Task: estimate the PBEsol result for Sr₂MgWO₆ (space group #127).
Answer: V/N 12.6 Å³/atom